Computed values

compound  space group  system  functional  result
SrMg2AsP  P3m1  1 + 1 superlattice  PET-MAD-S 1.6 (machine-learned potential)  GH 41.68 GPa; Young's modulus E in the Hill approximation 97.98 GPa; largest normal-mode wavenumber at the simulation cell's Brillouin-zone center 294.2 cm-1; Voigt-Reuss-Hill Poisson ratio ν_VRH 0.175; polycrystalline longitudinal elastic wave velocity vl 5.637 km s⁻¹; transverse elastic wave velocity in the polycrystal 3.536 km s⁻¹
orthorhombic ordered Ba0.5Sr0.5Ni2  #71  -  r²SCAN+rVV10  average volume per atom 20.3 A^3/atom
tetragonal NiRuCaSi2  #119  -  hybrid DFT (HSE06)  DOS near EF (about ±0.2 eV) 0.245 states/eV per atom
tetragonal PbSnIn2  #119  -  PBEsol+D3(BJ)  DOS near EF (about ±0.2 eV) 0.543 states/eV per atom